Relaxed structures from a DFT study of the Al vacancy at the perfect basal screw dislocation in AlN (P63mc)

They can include metastable forms and reference structures, such as a clean host or a free molecule. Learned potentials proposed many of the starting structures, and made any amorphous part.

The defect in the dipole's cell (Al287N288, net moment 1 μB), relaxed in r2SCAN:
575
Lattice="16.2484 -14.9327 1.5532 16.1962 14.9327 -1.5536 0 0 12.4276" pbc="T T T"
N 22.72 7.204 -0.611
Al 10.131 7.751 -0.641
Al 22.712 5.317 -0.524
N 11.927 7.171 -0.456
Al 20.925 7.785 -0.461
Al 11.928 10.241 -0.471
N 20.928 4.709 -0.368
Al 11.94 5.279 -0.403
N 17.329 7.179 -0.366
Al 15.534 7.767 -0.368
N 15.54 9.66 -0.366
N 20.935 9.679 -0.442
Al 17.332 10.255 -0.35
N 15.538 4.686 -0.293
Al 17.328 5.284 -0.3
N 17.336 12.15 -0.273
N 11.924 2.189 -0.178
Al 15.529 2.789 -0.151
Al 20.91 2.81 -0.243
Al 15.546 12.741 -0.247
N 17.321 2.198 -0.145
Al 17.347 0.3 0.049
Al 22.753 0.339 0.046
N 15.56 -0.297 0.095
N 20.968 -0.279 0.067
Al 15.557 -2.196 0.246
Al 11.955 0.288 0.151
N 3.777 2.203 0.192
Al 20.953 -2.182 0.29
Al 29.089 2.823 0.282
N 11.96 -2.801 0.361
N 10.199 -0.309 0.354
Al 22.747 -4.668 0.542
N 22.738 -2.76 0.459
Al 10.176 -2.193 0.516
Al 7.44 2.789 0.51
N 7.435 4.685 0.563
N 10.159 -5.266 0.659
Al 25.437 5.314 0.74
N 25.408 2.196 0.812
N 26.387 -5.29 0.865
Al 9.22 5.273 0.929
N 9.207 7.174 0.902
Al 23.635 7.789 0.919
Al 6.534 -4.663 0.955
N 6.524 -2.765 0.978
Al 26.38 -2.201 1.026
N 23.642 4.739 1.022
Al 23.617 2.864 1.109
N 20.024 7.189 1.107
Al 12.837 7.763 1.102
N 12.845 9.656 1.087
Al 20.027 10.262 1.128
N 28.169 -2.788 1.204
Al 4.735 -2.193 1.187
N 9.176 2.187 1.222
N 12.845 4.685 1.178
Al 14.636 5.279 1.243
Al 20.021 5.295 1.186
N 14.632 7.174 1.185
Al 18.227 7.772 1.181
N 18.235 9.665 1.193
Al 14.641 10.245 1.189
Al 6.486 0.328 1.315
N 20.011 2.206 1.342
N 18.231 4.694 1.26
N 14.652 12.136 1.286
Al 18.237 12.743 1.289
N 4.727 -0.296 1.387
N 14.623 2.193 1.417
Al 12.835 2.791 1.36
Al 18.22 2.795 1.386
N 31.821 -0.293 1.476
Al 1.15 0.307 1.485
N 18.259 -0.29 1.621
Al 14.647 0.293 1.63
Al 20.051 0.31 1.593
Al 28.327 0.366 1.57
N 14.666 -12.73 1.734
Al 18.245 -12.13 1.72
N 12.87 -0.305 1.719
N 23.674 -0.272 1.708
N 14.656 -2.791 1.818
Al 18.253 -2.191 1.786
N 28.189 2.249 1.848
Al 4.683 2.808 1.785
N 18.254 -10.233 1.856
Al 14.67 -9.641 1.897
Al 20.046 -9.639 1.923
N 14.657 -7.75 1.938
Al 18.252 -7.161 1.924
N 18.254 -5.266 1.898
Al 14.656 -4.686 1.918
Al 20.05 -4.677 1.944
N 20.044 -2.777 1.851
Al 12.865 -2.201 1.883
Al 9.223 0.275 1.899
N 6.439 2.182 1.937
N 12.877 -10.223 2.003
N 20.046 -7.747 1.992
Al 12.861 -7.165 2.028
N 12.863 -5.275 2.021
Al 23.668 -2.19 2.025
N 26.656 -0.401 2.05
N 23.646 -5.291 2.125
N 9.237 -2.776 2.117
Al 25.183 0.767 2.092
Al 6.5 5.265 2.106
N 9.233 -7.733 2.245
Al 23.651 -7.185 2.19
Al 9.247 -4.674 2.228
Al 26.448 2.934 2.203
N 26.388 4.778 2.264
Al 25.439 -4.739 2.384
N 25.394 -2.872 2.437
N 7.45 -5.247 2.489
Al 7.456 -2.183 2.52
N 10.153 4.685 2.531
N 22.722 7.196 2.496
Al 10.13 7.757 2.471
Al 22.719 5.304 2.589
N 11.927 7.176 2.648
Al 20.927 7.782 2.646
Al 11.942 10.224 2.637
N 3.83 -2.777 2.741
N 7.504 -0.288 2.724
N 22.689 2.182 2.726
N 20.93 4.703 2.739
Al 11.94 5.281 2.702
N 17.328 7.178 2.739
Al 15.533 7.764 2.739
N 15.542 9.656 2.741
N 20.936 9.677 2.665
Al 29.119 -2.188 2.795
Al 10.149 2.799 2.762
N 15.534 4.687 2.812
Al 17.324 5.284 2.804
Al 17.334 10.253 2.756
N 17.343 12.146 2.832
N 11.924 2.189 2.928
Al 20.912 2.802 2.863
Al 15.554 12.737 2.861
N 2.049 -0.291 3.012
N 29.242 -0.296 3.034
Al 3.824 0.315 2.992
N 17.311 2.198 2.954
Al 15.522 2.79 2.952
Al 17.331 0.299 3.145
Al 30.972 0.308 3.076
N 15.549 -0.298 3.197
N 20.943 -0.295 3.194
N 17.356 -12.728 3.258
Al 15.572 -12.129 3.297
N 17.345 -2.786 3.348
Al 11.956 0.288 3.257
Al 22.731 0.284 3.251
N 3.782 2.205 3.302
N 15.565 -10.235 3.437
Al 17.358 -9.643 3.42
Al 17.35 -4.681 3.443
Al 15.553 -2.197 3.352
Al 20.944 -2.198 3.407
Al 29.098 2.793 3.42
N 20.951 -10.229 3.477
N 17.352 -7.75 3.474
Al 15.556 -7.165 3.49
N 15.556 -5.271 3.475
N 20.955 -5.269 3.516
N 11.96 -2.802 3.469
N 26.709 -0.568 3.485
N 10.2 -0.31 3.461
Al 11.991 -9.619 3.592
N 11.96 -7.736 3.601
Al 20.954 -7.166 3.56
Al 11.958 -4.694 3.585
N 22.734 -2.763 3.576
Al 10.177 -2.194 3.623
N 25.408 2.174 3.622
Al 7.441 2.789 3.619
N 22.744 -7.773 3.725
Al 22.749 -4.67 3.655
N 7.437 4.684 3.672
Al 10.155 -7.165 3.782
N 10.16 -5.267 3.771
Al 25.432 5.285 3.855
N 26.385 -5.276 3.973
Al 26.352 -2.363 3.999
Al 9.222 5.274 4.038
N 9.21 7.173 4.011
Al 23.635 7.784 4.026
Al 6.533 -4.66 4.065
N 6.525 -2.763 4.087
N 23.642 4.691 4.125
Al 23.648 2.781 4.188
N 20.02 7.19 4.211
Al 12.839 7.756 4.211
N 12.849 9.644 4.195
Al 20.026 10.26 4.236
N 28.184 -2.81 4.299
Al 4.736 -2.193 4.297
N 9.177 2.186 4.33
N 12.844 4.686 4.284
Al 20.011 5.298 4.285
N 14.634 7.171 4.292
Al 18.225 7.772 4.287
N 18.233 9.666 4.302
Al 14.641 10.243 4.295
Al 6.488 0.328 4.425
N 19.982 2.203 4.438
N 18.222 4.696 4.364
Al 14.636 5.277 4.351
N 14.653 12.132 4.385
Al 18.236 12.741 4.398
N 4.729 -0.296 4.499
N 14.622 2.193 4.524
Al 12.834 2.792 4.467
Al 18.201 2.799 4.486
N 31.849 -0.301 4.596
Al 1.165 0.306 4.602
Al 28.206 0.259 4.568
N 18.214 -0.299 4.719
Al 14.644 0.292 4.736
Al 19.983 0.307 4.683
N 14.688 -12.725 4.848
Al 18.251 -12.129 4.833
N 12.868 -0.305 4.827
N 14.654 -2.792 4.926
Al 18.24 -2.199 4.893
N 23.689 -0.279 4.902
N 28.114 2.147 4.93
Al 4.686 2.81 4.895
N 18.256 -10.232 4.967
Al 14.67 -9.652 5.015
Al 20.048 -9.64 5.032
N 14.655 -7.758 5.049
Al 18.25 -7.164 5.034
N 18.248 -5.271 5.007
Al 14.655 -4.687 5.029
N 20.029 -2.794 4.957
Al 12.863 -2.201 4.991
Al 9.224 0.274 5.007
N 6.441 2.181 5.047
N 12.877 -10.248 5.122
N 20.045 -7.748 5.101
Al 12.861 -7.169 5.149
N 12.863 -5.278 5.137
Al 20.044 -4.687 5.051
Al 23.671 -2.163 5.144
N 23.661 -5.285 5.233
N 9.237 -2.776 5.226
Al 26.317 2.702 5.218
Al 6.504 5.27 5.215
Al 23.659 -7.18 5.298
Al 9.247 -4.674 5.337
N 9.229 -7.751 5.359
N 26.348 4.629 5.353
Al 25.45 -4.703 5.508
N 25.432 -2.811 5.536
N 7.45 -5.25 5.595
Al 7.456 -2.184 5.629
N 10.153 4.683 5.639
N 22.718 7.187 5.595
Al 10.129 7.765 5.581
Al 22.709 5.291 5.676
Al 11.945 10.226 5.744
N 3.829 -2.779 5.85
N 7.506 -0.288 5.834
N 22.63 2.207 5.814
N 20.909 4.716 5.84
Al 11.939 5.281 5.81
N 11.926 7.175 5.756
N 17.327 7.18 5.848
Al 15.532 7.764 5.848
Al 20.925 7.778 5.751
N 20.935 9.674 5.773
Al 29.109 -2.204 5.896
Al 10.149 2.798 5.87
N 15.533 4.686 5.92
Al 17.323 5.286 5.912
N 15.539 9.656 5.85
Al 17.329 10.255 5.863
N 17.333 12.15 5.939
N 11.925 2.19 6.037
Al 20.87 2.824 5.954
Al 15.54 12.737 5.963
N 2.051 -0.294 6.129
N 29.176 -0.319 6.065
Al 3.823 0.314 6.104
Al 30.916 0.294 6.15
N 17.309 2.197 6.065
Al 15.52 2.79 6.062
Al 22.551 0.32 6.212
N 15.542 -0.299 6.308
N 20.834 -0.313 6.272
Al 17.321 0.297 6.258
N 17.36 -12.728 6.37
Al 15.573 -12.134 6.417
Al 11.957 0.289 6.366
N 3.782 2.205 6.412
Al 17.357 -9.646 6.532
N 17.341 -2.788 6.459
Al 15.549 -2.198 6.461
Al 20.934 -2.213 6.507
Al 29.031 2.76 6.509
N 15.567 -10.241 6.551
N 20.954 -10.227 6.586
N 17.35 -7.752 6.584
Al 15.554 -7.172 6.601
N 15.555 -5.277 6.584
N 20.953 -5.275 6.624
Al 17.348 -4.684 6.552
N 11.959 -2.803 6.578
N 10.201 -0.309 6.569
Al 11.94 -9.678 6.697
N 11.938 -7.776 6.707
Al 20.954 -7.169 6.669
Al 11.955 -4.694 6.695
N 22.726 -2.792 6.679
Al 10.177 -2.193 6.731
Al 25.04 0.344 6.678
Al 7.441 2.79 6.727
N 22.749 -7.766 6.834
Al 22.748 -4.679 6.758
N 25.31 2.216 6.843
N 7.438 4.685 6.779
Al 10.148 -7.172 6.89
N 10.158 -5.274 6.879
N 26.6 -0.423 6.929
Al 25.425 5.233 6.943
N 26.386 -5.27 7.084
Al 26.43 -2.221 7.118
Al 9.223 5.275 7.144
N 9.213 7.173 7.119
Al 23.638 7.766 7.126
Al 6.533 -4.665 7.172
N 6.524 -2.767 7.195
N 23.612 4.712 7.227
Al 23.563 2.827 7.292
N 20.019 7.194 7.32
Al 12.839 7.754 7.319
N 12.85 9.636 7.305
Al 20.024 10.26 7.342
N 28.212 -2.832 7.406
Al 4.734 -2.194 7.405
N 9.177 2.186 7.437
N 12.844 4.687 7.393
Al 20.009 5.302 7.396
N 14.635 7.17 7.401
Al 18.223 7.775 7.395
N 18.23 9.669 7.41
Al 14.636 10.246 7.403
Al 6.487 0.328 7.533
N 18.221 4.697 7.473
Al 14.637 5.277 7.46
N 14.647 12.139 7.496
Al 18.228 12.742 7.504
N 4.729 -0.298 7.609
Al 28.152 0.245 7.627
N 14.623 2.194 7.635
N 19.986 2.206 7.551
Al 12.835 2.793 7.576
Al 18.202 2.8 7.598
N 31.803 -0.297 7.69
Al 1.133 0.303 7.703
N 18.21 -0.298 7.836
N 23.6 -0.265 7.773
Al 14.645 0.293 7.849
Al 19.977 0.308 7.802
N 14.644 -12.734 7.942
Al 18.25 -12.131 7.944
N 12.87 -0.305 7.936
N 14.652 -2.795 8.036
Al 18.239 -2.197 8.001
Al 4.686 2.809 8.003
N 18.257 -10.234 8.077
Al 14.648 -9.666 8.117
Al 20.048 -9.64 8.141
Al 18.25 -7.164 8.142
N 18.249 -5.27 8.115
Al 14.651 -4.692 8.135
N 20.029 -2.79 8.068
Al 12.863 -2.201 8.099
Al 9.224 0.275 8.113
N 28.089 2.156 8.053
N 12.853 -10.274 8.22
N 14.645 -7.768 8.155
N 20.045 -7.748 8.21
Al 12.849 -7.187 8.249
N 12.858 -5.291 8.24
Al 20.045 -4.685 8.159
Al 23.686 -2.169 8.214
N 6.441 2.181 8.154
N 23.678 -5.269 8.34
N 9.236 -2.778 8.332
Al 6.504 5.273 8.32
Al 23.668 -7.168 8.406
Al 9.245 -4.677 8.442
Al 26.304 2.715 8.387
N 9.232 -7.785 8.458
N 26.332 4.631 8.481
Al 25.468 -4.656 8.613
N 7.452 -5.262 8.699
N 25.465 -2.749 8.663
Al 7.456 -2.184 8.735
N 10.154 4.682 8.745
N 22.718 7.197 8.705
Al 10.127 7.772 8.685
Al 22.706 5.308 8.786
N 7.507 -0.289 8.94
N 22.663 2.225 8.933
N 20.914 4.714 8.948
Al 11.938 5.284 8.919
N 11.924 7.179 8.866
Al 20.925 7.783 8.859
N 20.934 9.677 8.879
Al 11.946 10.224 8.85
N 3.823 -2.778 8.956
Al 29.098 -2.208 8.998
Al 10.15 2.798 8.977
N 15.536 4.686 9.029
Al 17.325 5.286 9.022
N 17.327 7.18 8.956
Al 15.531 7.767 8.956
N 15.536 9.661 8.96
Al 17.327 10.258 8.971
N 17.326 12.154 9.049
N 11.925 2.189 9.144
Al 20.884 2.819 9.066
Al 15.53 12.74 9.073
N 2.032 -0.293 9.231
N 29.108 -0.311 9.186
Al 3.812 0.312 9.208
N 17.316 2.199 9.179
Al 15.525 2.79 9.172
Al 22.664 0.337 9.265
Al 30.873 0.292 9.25
N 15.549 -0.299 9.42
N 20.911 -0.292 9.36
Al 17.33 0.299 9.376
N 17.341 -12.73 9.471
Al 15.547 -12.142 9.51
Al 11.957 0.289 9.473
N 3.776 2.203 9.515
Al 17.349 -9.648 9.635
N 17.343 -2.785 9.57
Al 15.551 -2.198 9.569
Al 20.951 -2.194 9.603
Al 29.031 2.781 9.605
N 15.556 -10.246 9.653
N 20.955 -10.227 9.694
N 17.347 -7.753 9.69
Al 15.55 -7.173 9.703
N 15.555 -5.278 9.688
N 20.959 -5.268 9.73
Al 17.348 -4.682 9.659
N 11.959 -2.806 9.684
N 10.202 -0.309 9.675
Al 11.93 -9.686 9.8
N 11.935 -7.783 9.813
Al 20.957 -7.165 9.775
Al 11.953 -4.699 9.798
N 22.744 -2.773 9.768
Al 10.177 -2.193 9.837
Al 7.44 2.789 9.832
N 22.751 -7.761 9.937
Al 22.754 -4.671 9.857
N 7.436 4.684 9.884
Al 10.144 -7.183 9.988
N 10.156 -5.281 9.982
N 25.34 2.241 10.082
Al 25.43 5.253 10.063
N 26.382 -5.258 10.194
Al 9.22 5.274 10.248
N 9.208 7.171 10.221
Al 23.639 7.774 10.236
Al 6.535 -4.668 10.276
N 6.524 -2.769 10.299
Al 26.435 -2.219 10.31
N 23.618 4.732 10.339
Al 23.568 2.859 10.423
N 20.022 7.192 10.429
Al 12.838 7.761 10.429
N 12.845 9.648 10.421
Al 20.025 10.262 10.449
N 28.218 -2.839 10.518
Al 4.734 -2.195 10.509
Al 25.182 0.462 10.504
N 9.176 2.186 10.543
N 12.845 4.685 10.499
Al 20.017 5.299 10.506
N 14.633 7.172 10.508
Al 18.226 7.774 10.502
N 18.232 9.668 10.514
Al 14.633 10.251 10.514
Al 6.484 0.328 10.637
N 18.229 4.695 10.582
Al 14.637 5.278 10.567
N 14.633 12.15 10.613
Al 18.231 12.743 10.609
N 26.619 -0.453 10.667
N 4.726 -0.298 10.71
N 14.625 2.194 10.742
N 20.011 2.207 10.664
Al 12.836 2.792 10.682
Al 18.219 2.796 10.708
N 31.776 -0.292 10.797
Al 1.12 0.302 10.807
Al 28.227 0.297 10.811
N 18.252 -0.291 10.942
N 23.575 -0.282 10.898
Al 20.041 0.308 10.909
N 14.634 -12.736 11.048
Al 18.242 -12.133 11.044
N 12.871 -0.305 11.043
Al 14.648 0.293 10.957
N 14.654 -2.794 11.142
Al 18.252 -2.191 11.106
Al 4.682 2.808 11.106
N 18.254 -10.236 11.179
Al 14.648 -9.659 11.22
Al 20.046 -9.64 11.245
Al 18.251 -7.161 11.245
N 18.255 -5.265 11.219
Al 14.652 -4.69 11.24
N 20.046 -2.775 11.171
Al 12.864 -2.201 11.205
Al 9.222 0.274 11.219
N 28.132 2.205 11.183
N 12.853 -10.256 11.325
N 14.647 -7.762 11.26
N 20.045 -7.747 11.314
N 12.859 -5.287 11.343
Al 20.051 -4.675 11.263
Al 23.676 -2.188 11.329
N 6.438 2.181 11.259
Al 12.85 -7.182 11.35
N 23.669 -5.264 11.448
N 9.237 -2.777 11.437
Al 6.501 5.268 11.423
Al 23.663 -7.168 11.512
Al 9.246 -4.675 11.546
N 9.234 -7.773 11.568
Al 26.356 2.771 11.592
N 26.348 4.672 11.61
Al 25.463 -4.674 11.733
N 7.453 -5.257 11.807
N 25.442 -2.77 11.823
Al 7.456 -2.184 11.839
N 10.152 4.684 11.852
N 7.504 -0.289 12.044
N 3.825 -2.777 12.062
Al 29.083 -2.195 12.112
N 22.704 2.225 12.06
Al 10.149 2.799 12.083
N 2.036 -0.291 12.328
Al 3.815 0.313 12.309
N 29.106 -0.288 12.377
Al 30.897 0.3 12.387
N 17.341 -12.732 12.575
Al 15.553 -12.139 12.609
Al 17.352 -9.646 12.738
N 17.351 -2.781 12.673
N 15.559 -10.242 12.754
N 20.952 -10.229 12.798
N 17.35 -7.751 12.794
Al 15.555 -7.165 12.805
N 15.559 -5.271 12.793
N 20.956 -5.265 12.835
Al 17.353 -4.678 12.763
Al 11.947 -9.659 12.909
N 11.941 -7.762 12.92
Al 20.954 -7.164 12.879
Al 11.956 -4.692 12.902
N 22.745 -7.768 13.039
Al 10.15 -7.162 13.093
